Relaxed structures from a DFT study of the reaction GaH(g) → GaH* (adsorption of a growth species) on H-covered AlN(0001)

They can include metastable forms and reference structures, such as a clean host or a free molecule. Learned potentials proposed many of the starting structures, and made any amorphous part.

A slab (Al48B3F9GaH19N48), relaxed in r2SCAN+rVV10 with the first 45 atoms held:
128
Lattice="10.7519 0 0 -5.3759 9.3114 0 0 0 27.5" pbc="T T F"
F 3.006 1.156 6
F 8.248 2.026 6
F -0.502 3.026 6
F -2.37 4.259 6
F 2.872 5.129 6
F 4.874 6.13 6
F 3.006 7.363 6
F -2.504 8.233 6
F -0.502 9.234 6
B 3.584 0 6.457
B -1.792 3.104 6.457
B 3.584 6.208 6.457
H 8.96 0 6.987
H 0.896 1.552 6.987
H 6.272 1.552 6.987
H 3.584 3.104 6.987
H 0.896 4.656 6.987
H 6.272 4.656 6.987
H -1.792 6.208 6.987
H -4.48 7.76 6.987
H 0.896 7.76 6.987
N 3.584 0 7.997
N 8.96 0 7.997
N 0.896 1.552 7.997
N 6.272 1.552 7.997
N -1.792 3.104 7.997
N 3.584 3.104 7.997
N 0.896 4.656 7.997
N 6.272 4.656 7.997
N -1.792 6.208 7.997
N 3.584 6.208 7.997
N -4.48 7.76 7.997
N 0.896 7.76 7.997
Al 1.792 0 8.585
Al 7.168 0 8.585
Al -0.896 1.552 8.585
Al 4.48 1.552 8.585
Al 1.792 3.104 8.585
Al 7.168 3.104 8.585
Al -0.896 4.656 8.585
Al 4.48 4.656 8.585
Al -3.584 6.208 8.585
Al 1.792 6.208 8.585
Al -0.896 7.76 8.585
Al 4.48 7.76 8.585
N 1.787 -0.001 10.467
N 7.165 -0.001 10.462
N 9.856 1.549 10.475
N 4.485 1.56 10.465
N 1.794 3.104 10.458
N 7.161 3.103 10.476
N -0.893 4.662 10.476
N 4.48 4.65 10.478
N -3.582 6.208 10.459
N 1.786 6.207 10.477
N -0.89 7.753 10.465
N 4.481 7.762 10.475
Al 3.593 0 11.074
Al 8.955 -0.001 11.085
Al 6.266 1.55 11.097
Al 0.9 1.552 11.083
Al -1.795 3.108 11.084
Al 3.584 3.096 11.098
Al 0.898 4.652 11.091
Al 6.272 4.659 11.088
Al -1.79 6.216 11.094
Al 3.581 6.205 11.088
Al -4.477 7.759 11.085
Al 0.891 7.76 11.099
N 3.599 0.001 12.95
N 6.269 1.545 12.973
N 0.901 1.554 12.953
N -1.797 3.112 12.996
N 3.579 3.09 12.975
N 0.901 4.645 12.966
N 6.273 4.665 12.962
N -1.794 6.223 12.969
N 3.58 6.205 13.004
N -4.476 7.756 12.957
N 0.893 7.764 12.975
N 3.579 9.31 12.961
Al -0.88 1.536 13.544
Al 1.813 0.001 13.556
Al 7.165 -0.001 13.618
Al 4.479 1.54 13.624
Al 1.792 3.091 13.625
Al 7.129 3.105 13.57
Al 4.491 4.62 13.571
Al -0.882 4.693 13.566
Al -3.58 6.213 13.61
Al 1.755 6.205 13.577
Al -0.897 7.772 13.623
Al 4.496 7.779 13.552
N 9.843 1.555 15.437
N -3.57 9.305 15.4
N 4.497 1.549 15.495
N 1.778 3.067 15.5
N 7.149 3.126 15.463
N 4.482 4.639 15.46
N -0.89 4.672 15.454
N -3.591 6.227 15.483
N 1.778 6.184 15.471
N -0.88 7.761 15.492
N 4.481 7.763 15.465
N 1.816 9.309 15.488
Al -1.802 3.124 15.702
Al 3.577 6.189 15.723
Al 8.962 0.009 16.101
Al 0.902 1.502 16.119
Al -4.455 7.791 16.055
Al -1.794 9.31 16.139
Al 6.279 1.547 16.172
Al 3.579 3.078 16.179
Al 0.894 4.62 16.174
Al 6.27 4.683 16.171
Al -1.792 6.228 16.173
Al 0.901 7.764 16.176
H 3.379 0.004 17.722
H 9.277 0.008 17.74
H 6.445 1.58 17.75
H -4.616 8.014 17.715
H 3.562 3.173 17.758
H 0.834 4.581 17.756
H 6.219 4.729 17.753
H -1.821 6.144 17.753
H 1.04 7.735 17.755
Ga 0.351 0.395 18.298
H 0.176 0.075 19.794

A slab (Al48B3F9GaH19N48), relaxed in r2SCAN+rVV10 with the first 45 atoms held:
128
Lattice="10.7519 0 0 -5.3759 9.3114 0 0 0 27.5" pbc="T T F"
F 3.006 1.156 6
F 8.248 2.026 6
F -0.502 3.026 6
F -2.37 4.259 6
F 2.872 5.129 6
F 4.874 6.13 6
F 3.006 7.363 6
F -2.504 8.233 6
F -0.502 9.234 6
B 3.584 0 6.457
B -1.792 3.104 6.457
B 3.584 6.208 6.457
H 8.96 0 6.987
H 0.896 1.552 6.987
H 6.272 1.552 6.987
H 3.584 3.104 6.987
H 0.896 4.656 6.987
H 6.272 4.656 6.987
H -1.792 6.208 6.987
H -4.48 7.76 6.987
H 0.896 7.76 6.987
N 3.584 0 7.997
N 8.96 0 7.997
N 0.896 1.552 7.997
N 6.272 1.552 7.997
N -1.792 3.104 7.997
N 3.584 3.104 7.997
N 0.896 4.656 7.997
N 6.272 4.656 7.997
N -1.792 6.208 7.997
N 3.584 6.208 7.997
N -4.48 7.76 7.997
N 0.896 7.76 7.997
Al 1.792 0 8.585
Al 7.168 0 8.585
Al -0.896 1.552 8.585
Al 4.48 1.552 8.585
Al 1.792 3.104 8.585
Al 7.168 3.104 8.585
Al -0.896 4.656 8.585
Al 4.48 4.656 8.585
Al -3.584 6.208 8.585
Al 1.792 6.208 8.585
Al -0.896 7.76 8.585
Al 4.48 7.76 8.585
N 7.17 0.002 10.461
N 9.856 1.547 10.478
N 4.483 1.554 10.475
N 1.792 3.103 10.459
N 7.165 3.102 10.476
N 4.486 4.649 10.465
N -0.896 4.659 10.475
N -3.583 6.21 10.461
N 1.783 6.209 10.465
N -0.896 7.757 10.476
N 4.485 7.769 10.464
N -3.588 9.309 10.478
Al 3.583 0 11.093
Al 0.895 1.55 11.086
Al 6.273 1.551 11.093
Al -1.792 3.103 11.093
Al 3.586 3.106 11.084
Al 0.896 4.658 11.084
Al 6.274 4.657 11.087
Al -1.793 6.208 11.093
Al 3.587 6.212 11.067
Al 0.897 7.762 11.087
Al 6.265 7.757 11.1
Al 3.585 9.304 11.1
N 3.587 6.213 12.942
N 3.583 0.002 13.012
N 0.896 1.552 12.959
N 6.271 1.552 12.971
N -1.79 3.104 13.013
N 3.582 3.107 12.956
N 0.9 4.656 12.955
N 6.28 4.662 12.956
N -1.792 6.207 12.971
N 0.897 7.77 12.956
N 6.261 7.751 12.977
N 3.582 9.298 12.977
Al 9.868 1.517 13.577
Al 4.49 1.584 13.579
Al 1.792 3.105 13.582
Al 7.137 3.11 13.58
Al -0.873 4.681 13.579
Al 4.484 4.669 13.562
Al 1.801 6.217 13.562
Al 7.166 6.208 13.618
Al -0.876 7.736 13.58
Al 4.47 7.743 13.63
Al -3.621 9.305 13.577
Al 1.792 9.31 13.618
N 1.794 3.108 15.446
N 4.5 4.649 15.41
N 1.776 6.221 15.409
N 1.77 0.002 15.47
N 7.159 0.006 15.478
N -0.884 1.534 15.469
N 4.468 1.576 15.496
N 7.163 3.101 15.477
N -0.87 4.657 15.496
N -3.575 6.203 15.478
N 4.465 7.734 15.514
N -0.897 7.754 15.477
Al 3.571 -0.001 15.739
Al -1.786 3.092 15.738
Al 3.574 3.158 16.072
Al 0.948 4.675 16.072
Al 6.259 4.672 16.141
Al 3.559 6.165 16.109
Al 0.916 7.756 16.141
Al 6.282 1.536 16.182
Al 0.906 1.57 16.156
Al -1.811 6.209 16.182
Al 6.263 7.735 16.179
Al 3.567 9.292 16.179
H 0.946 1.64 17.739
H 3.449 3.367 17.724
H 6.162 4.633 17.728
H 1.19 4.671 17.724
H 0.931 7.652 17.728
H 8.947 0.069 17.76
H 6.211 1.564 17.763
H -1.75 6.161 17.763
H -4.414 7.782 17.76
Ga 2.949 5.111 18.294
H 2.765 4.794 19.791

A slab (Al48B3F9GaH19N48), relaxed in r2SCAN+rVV10 with the first 45 atoms held:
128
Lattice="10.7519 0 0 -5.3759 9.3114 0 0 0 27.5" pbc="T T F"
F 3.006 1.156 6
F 8.248 2.026 6
F -0.502 3.026 6
F -2.37 4.259 6
F 2.872 5.129 6
F 4.874 6.13 6
F 3.006 7.363 6
F -2.504 8.233 6
F -0.502 9.234 6
B 3.584 0 6.457
B -1.792 3.104 6.457
B 3.584 6.208 6.457
H 8.96 0 6.987
H 0.896 1.552 6.987
H 6.272 1.552 6.987
H 3.584 3.104 6.987
H 0.896 4.656 6.987
H 6.272 4.656 6.987
H -1.792 6.208 6.987
H -4.48 7.76 6.987
H 0.896 7.76 6.987
N 3.584 0 7.997
N 8.96 0 7.997
N 0.896 1.552 7.997
N 6.272 1.552 7.997
N -1.792 3.104 7.997
N 3.584 3.104 7.997
N 0.896 4.656 7.997
N 6.272 4.656 7.997
N -1.792 6.208 7.997
N 3.584 6.208 7.997
N -4.48 7.76 7.997
N 0.896 7.76 7.997
Al 1.792 0 8.585
Al 7.168 0 8.585
Al -0.896 1.552 8.585
Al 4.48 1.552 8.585
Al 1.792 3.104 8.585
Al 7.168 3.104 8.585
Al -0.896 4.656 8.585
Al 4.48 4.656 8.585
Al -3.584 6.208 8.585
Al 1.792 6.208 8.585
Al -0.896 7.76 8.585
Al 4.48 7.76 8.585
N 7.17 0.002 10.458
N -0.894 1.549 10.478
N 4.482 1.555 10.478
N 1.794 3.101 10.458
N 7.163 3.105 10.477
N 4.487 4.647 10.463
N -0.898 4.659 10.474
N -3.585 6.208 10.464
N 1.785 6.207 10.467
N -0.898 7.756 10.474
N 4.487 7.768 10.463
N -3.588 9.31 10.477
Al 3.582 0 11.093
Al 0.897 1.552 11.09
Al 6.273 1.552 11.091
Al 3.587 3.11 11.094
Al 8.958 3.104 11.093
Al 0.895 4.651 11.08
Al 6.268 4.657 11.098
Al -1.795 6.208 11.093
Al 3.593 6.208 11.065
Al 0.895 7.764 11.08
Al 6.268 7.758 11.098
Al 3.587 9.306 11.094
N 0.895 4.644 12.947
N 3.596 6.208 12.939
N 0.896 7.771 12.947
N 3.582 -0.001 13.012
N 6.275 1.55 12.966
N 0.899 1.554 12.966
N 3.583 3.114 12.968
N 8.958 3.104 13.012
N 6.268 4.661 12.974
N -1.792 6.208 12.974
N 6.268 7.754 12.974
N 3.583 9.301 12.968
Al 1.803 6.207 13.518
Al 9.868 1.519 13.575
Al 4.492 1.585 13.575
Al 1.796 3.105 13.604
Al 7.133 3.108 13.583
Al -0.876 4.678 13.576
Al 4.476 4.668 13.612
Al 7.165 6.208 13.622
Al -0.876 7.737 13.576
Al 4.476 7.747 13.612
Al -3.619 9.307 13.583
Al 1.796 9.31 13.604
N 1.777 6.207 15.349
N 1.779 0.009 15.481
N 9.86 1.535 15.467
N 4.484 1.569 15.467
N 1.79 3.115 15.472
N 7.155 3.094 15.481
N -0.881 4.659 15.493
N 4.479 4.665 15.484
N -3.572 6.208 15.48
N -0.881 7.757 15.493
N 4.479 7.75 15.484
N 1.79 9.3 15.472
Al 3.582 0.012 15.74
Al 8.957 3.092 15.74
Al 0.94 4.684 16.054
Al 3.553 6.208 16.099
Al 0.94 7.731 16.054
Al 6.275 1.526 16.171
Al 0.899 1.578 16.171
Al 3.579 3.126 16.168
Al 6.264 4.674 16.173
Al -1.814 6.208 16.187
Al 6.264 7.741 16.173
Al 3.579 9.289 16.168
H 1.099 4.936 17.698
H 1.1 7.479 17.698
H 8.924 0.021 17.753
H 6.229 1.464 17.753
H 0.853 1.639 17.753
H 3.548 3.083 17.753
H 6.3 4.639 17.756
H -1.726 6.208 17.767
H -4.452 7.776 17.756
Ga 2.383 6.207 18.307
H 1.957 6.207 19.79
